First-principles data

crystal	space group	case	method	calculated Eg (direct) [eV]
BeMg2Zn2Te5	R3m	-2.4% uniaxial strain along [1-100]	DSH	3.086
Cs2La2SSe3	P3m1	-	DFT-LDA	2.355
MgAg2SiTe4	I-42m	-	WC	0.544
KIrS2	R3m	+3% uniaxial strain along [0001], other dimensions held	GW (G₀W₀@HSE06)	2.560
Ga2AlAs3	P3m1	on the lattice of Ga2AlP3	HSE	2.531
K2Li2SnTe4	C222	-	DD-RSH-CAM	2.272
Sr2LuPO6	Fm-3m	-	HSE	6.711
ZnCd4S2Se3	R3m	-	DFT-LDA	0.409